| Crystal | Case | Functional | Remark | Result |
|---|---|---|---|---|
| *CHCCH → *CHC + *CH on the Al-terminated (100) facet of RuAl | - | RPBE//rev-vdW-DF2 | not checked against measurements | reaction energy at infinite separation of the adsorbed species 1.13 eV |
| amorphous TiO2 film surface with an areal OH density of 4.1/nm² | reaction C2H3O2* + H2 → AcOH + H* at a full inhibitor layer of acetic acid (bound by AcOH + OH* → C2H3O2* + H2O; 4.1 per nm²), 1.46 nm² surface unit cell | optB88-vdW//r2SCAN+rVV10 | r2SCAN+rVV10 missed its lab check on layers' densities and losses; one patch of a glass that a learned potential made | adsorbed-product state energy with respect to the isolated reactants 1.17 eV; reaction energy including product desorption, relative to the separated reactants 2.38 eV; by-product desorption energy 1.21 eV |
| the reaction chain-C6* → CCCC* + C2* on Al/Ni-terminated NiAl(110) | chain-C6: a chain of bare carbon atoms | r2SCAN+rVV10//rev-vdW-DF2 | not checked against measurements | reaction energy at infinite separation of the adsorbed species -0.03 eV |
| monoclinic HfO2(-111) ALD starting surface with 2.3 terminal hydroxyls and 2.3 bridging hydroxyls (OH) per nm² | reaction Mo(CO)6 → Mo(CO)5* + CO (neutral ligand's displacement), surface cell area 1.31 nm² | HSE06-D3(BJ)//r2SCAN+rVV10 | not checked against measurements | E_rxn (separated products vs. separated reactants) -0.19 eV; ΔE_rxn from the separated reactants to the adsorbed products, prior to desorption -0.56 eV; product desorption energy 0.37 eV |